Crystal, System, Functional, Result
polar orthorhombic (Pca21) ZrO2 with Mg on 3.12% of the cation sites and compensating vacancies on 1.56% of the O sites, "(111) film at +2% biaxial strain, one quasi-random Zr31MgO63 cell", r²SCAN+rVV10, mean Bader charge of Mg 1.77 e; mean Bader charge of Zr 2.69 e; mean Bader charge of O -1.35 e
polar o-HfO2 with 3.12% of the cations replaced by Mg and 1.56% of the O sites left vacant as compensation, "-1% biaxial strain relative to the polar phase's (001) plane, lowest-energy orientation for this phase, one Hf31MgO63 SQS cell", r²SCAN+rVV10, mean Bader charge of Mg 1.77 e; mean Bader charge of Hf 2.73 e; mean Bader charge of O -1.37 e